At the PBE level, Ba2La2Bi3 [I213, No. 199] shows a largest atomic moment of 0.18 μB, a magnetisation of 0.04 T, a size of the spin polarisation at Fermi level of 57 % and a lead of parallel spins over the best other order of 9.5 meV per magnetic atom.
According to r2SCAN+U, Ca2NiMnO6 [R3] (remark: the magnetic order is undecided) has a largest atomic moment of 2.63 μB, a magnetisation of 0.31 T and a lead of parallel spins over the best other order of 0.0 meV per magnetic atom.
According to r2SCAN, TbFe2Si2 [I4/mmm, No. 139] (remark: 4f moments left out) has a largest atomic moment of 2.61 μB, a magnetisation of 0.75 T, a size of the spin polarisation at Fermi level of 14 % and a lead of parallel spins over the best other order of 37 meV per magnetic atom.
According to r2SCAN, Co2NiAl3 [Cmcm, No. 63] (remark: the magnetic order is undecided) has a largest atomic moment of 0.90 μB, a magnetisation of 0.26 T, a size of the spin polarisation at Fermi level of 39 % and a lead of parallel spins over the best other order of 2 meV per magnetic atom.
At the r2SCAN level, NiPdF4 [Cmmm] shows a largest atomic moment of 1.66 μB, a magnetisation of 0.00 T and a lead of parallel spins over the best other order of -67 meV per magnetic atom.
According to r2SCAN+rVV10, ZrVSe [I4/mmm, No. 139] has a largest atomic moment of 0.64 μB, a magnetisation of 0.00 T, a size of the spin polarisation at Fermi level of 0.0 % and a lead of parallel spins over the best other order of -8.5 meV per magnetic atom.
According to r2SCAN, GdRh2B2C [I4/mmm, No. 139] (remark: the magnetic order is undecided) has a largest atomic moment of 6.97 μB, a magnetisation of 1.10 T, a size of the spin polarisation at Fermi level of 2 % and a lead of parallel spins over the best other order of 2 meV per magnetic atom.
At the r2SCAN level, Pr2ThCo4I [P-6m2, No. 187] (remark: 4f moments left out) shows a largest atomic moment of 1.70 μB, a magnetisation of 0.00 T, a size of the spin polarisation at Fermi level of 0.0 % and a lead of parallel spins over the best other order of -9 meV per magnetic atom.
At the r2SCAN level, GdAlSi [I41md, No. 109] shows a largest atomic moment of 7.16 μB, a magnetisation of 0.00 T, a size of the spin polarisation at Fermi level of 0.0 % and a lead of parallel spins over the best other order of -31 meV per magnetic atom.
According to r2SCAN+rVV10, TiAuSn [F-43m, No. 216] has a largest atomic moment of 0.87 μB, a magnetisation of 0.18 T, a size of the spin polarisation at Fermi level of 92 % and a lead of parallel spins over the best other order of 3 meV per magnetic atom.
At the r2SCAN+rVV10 level, ordered TiTa0.5Nb0.5 [Immm, No. 71] shows a largest atomic moment of 0.75 μB, a magnetisation of 0.35 T, a size of the spin polarisation at Fermi level of 23 % and a lead of parallel spins over the best other order of 4 meV per magnetic atom.
At the PBE level, CsNi2S2 [I4/mmm, No. 139] shows a largest atomic moment of 0.61 μB, a magnetisation of 0.00 T, a size of the spin polarisation at Fermi level of 0.0 % and a lead of parallel spins over the best other order of 0.0 meV per magnetic atom.
At the r2SCAN+rVV10 level, pyrite-type NiSe2 [Pa-3] shows a largest atomic moment of 1.19 μB, a magnetisation of 0.00 T and a size of the spin polarisation at Fermi level of 0.0 %.
At the r2SCAN level, orthorhombic dicobalt phosphide shows a largest atomic moment of 1.23 μB, a magnetisation of 0.00 T, a size of the spin polarisation at Fermi level of 0.0 % and a lead of parallel spins over the best other order of -29 meV per magnetic atom.
According to r2SCAN+rVV10, Ba3Nb8O13 [Pmmm, No. 47] (remark: the magnetic order is undecided) has a largest atomic moment of 0.10 μB, a magnetisation of 0.01 T and a size of the spin polarisation at Fermi level of 2 %.
At the r2SCAN+rVV10 level, MnBrCl [Pmmn, No. 59] shows a largest atomic moment of 4.23 μB, a magnetisation of 0.00 T and a lead of parallel spins over the best other order of -75 meV per magnetic atom.